[r²SCAN+rVV10] BaPd3Hf4O12 (Im-3), (100) surface (remark: may be polar): surface energy = 1.36 J/m²
[r2SCAN meta-GGA] FeRu3Si4 (R-3m), (10-14) surface, no spin: surface energy = 1.98 J/m²
[r2SCAN meta-GGA] Cu11Zn4GeSe16 (R3m, no. 160), (11-20)-oriented surface: surface energy = 0.43 J/m²
[r2SCAN meta-GGA] Ag2CdSiS4 (I-42m, no. 121), (001)-oriented surface: surface energy = 0.34 J/m²
[r2SCAN meta-GGA] C40 NbSi2 (P6222), (10-10) surface: surface energy = 2.27 J/m²
[r2SCAN meta-GGA] Mg2PtH (I4/mcm, no. 140), (321)-oriented surface: surface energy = 1.11 J/m²
[r2SCAN meta-GGA] Ta2Os4ZnSn (P4/mmm, no. 123), (111)-oriented surface: surface energy = 2.81 J/m²
[r2SCAN meta-GGA] NiGa4Al5 (P4/mmm), (103) surface, no spin: surface energy = 0.83 J/m²
[r2SCAN meta-GGA] LiCaPbInSe4 (Imma, no. 74), (100)-oriented surface: surface energy = 0.37 J/m²
[r²SCAN+U] LiMnAlF6 (P321, no. 150), (10-10)-oriented surface: surface energy = 0.82 J/m²
[r2SCAN meta-GGA] CeMgSbN (P4/nmm), (101) surface: surface energy = 0.73 J/m²
[r2SCAN meta-GGA] Au3SbS3 (R3c), (11-20) surface: surface energy = 0.39 J/m²
[r2SCAN meta-GGA] Cs4KSiBiAs2 (P21/m), (001) surface: surface energy = 0.14 J/m²
[r2SCAN meta-GGA] Ir5Al3 (P4/mmm, no. 123), (103)-oriented surface: surface energy = 2.13 J/m²
[r2SCAN meta-GGA] Li5Al10Nb3V2N20 (P21, no. 4), (101)-oriented surface: surface energy = 1.71 J/m²
[r2SCAN meta-GGA] rhombohedral LaWN3, (11-20)-oriented surface: surface energy = 1.43 J/m²
[r2SCAN meta-GGA] Ti2PoO6 (C2/m, no. 12), (110)-oriented surface (remark: perhaps lowered by a distortion): surface energy = 0.69 J/m²
[r²SCAN+rVV10] cubic AlN (F-43m, no. 216), (110)-oriented surface: surface energy = 2.72 J/m²
[r2SCAN meta-GGA] CaSi(BO3)2 (R-3, no. 148), (11-26)-oriented surface: surface energy = 0.92 J/m²
[r²SCAN+rVV10] In2TiS5 (P-1), (100) surface: surface energy = 0.46 J/m²
[r2SCAN meta-GGA] PdTl (P63/mmc, no. 194), (10-10)-oriented surface: surface energy = 0.69 J/m²
[r²SCAN+U] MgNiMnF6 (Pmn21), (001) surface: surface energy = 0.75 J/m²
[r2SCAN meta-GGA] chalcopyrite ZnSnP2, (213)-oriented surface (remark: may be polar): surface energy = 0.98 J/m²
[r2SCAN meta-GGA] CaMnB4 (Cmmm), (010) surface: surface energy = 2.37 J/m²